PBEsol + SOC + Landauer transport predicts that Ru at the Σ3 (111)[1-10] STGB in bcc W (on W sites, solute coverage 1.44 atoms/nm²) (remark: the same calculation in r2SCAN missed its lab check on pure metals' clean boundaries; may not be converged) has a ΔRA relative to the clean boundary of 0.020 fΩ m², a specific resistance of 1.46 fΩ m², a ⟨R⟩, average electron reflection probability of 53.6 % and an areal Landauer conductance of 0.3675 ×10¹⁵ S/m².